Simulation summary

Within PBE, ordered Hf0.4Zr0.6O2 (space group C2/m, no. 12) (remark: doubtful) is found to have a hole conductivity effective mass (directional harmonic mean) of 0.717 m_e. Within PBE, Hf4PtZn (space group C2/m, no. 12) is found to have a near-Fermi-level density of states (DOS, window half-width ≈ 0.2 eV) of 0.619 states/eV per atom. GaB4N5 (space group R3m, no. 160) (-1% (10-10) biaxial strain) was studied in GFN1-xTB (tight binding), where its hole conductivity effective mass (directional harmonic mean) equals 2.852 m_e, its strain energy equals 3.054 meV atom⁻¹ and its average of the two in-plane principal stresses (tension taken as positive) equals -7.141 GPa. Cs2Fe3ZrF12 (space group R-3m, no. 166) was studied in PET-OMat-S (machine-learned potential), where its bulk modulus B_0 equals 31 GPa. A sheet of CdTeMoO6 (+3% uniaxial strain in its plane, at right angles to a shortest lattice vector) was studied in PBEsol, where its ionization potential (IP) equals 8.05 eV. Within SevenNet-0+D3(BJ) (machine-learned potential), HgZn2O3 (space group R3) (+3.6% biaxial strain in the (0001) plane) is found to have an average volume per atom of 14.4 Å³ per atom. Within PBEsol, Pb2P2O7 (space group P2_1/c, no. 14) is found to have a shortest P nearest-neighbour distance of 1.518 Å and a longest center-to-vertex distance in the P coordination polyhedron of 1.595 Å. Within PBE, vacancy-ordered double perovskite Cs2SnCl6 (space group Fm-3m, no. 225) (+1% (001) biaxial strain) is found to have a crystal density of 3.173 g/cm³, an avg. NN distance r_NN of 2.772 Å, a shortest Cs nearest-neighbour distance of 3.804 Å, a longest center-to-vertex distance in the Cs coordination polyhedron of 3.838 Å and a lattice strain Δd/d_0 of the (001) planes of -0.937 %.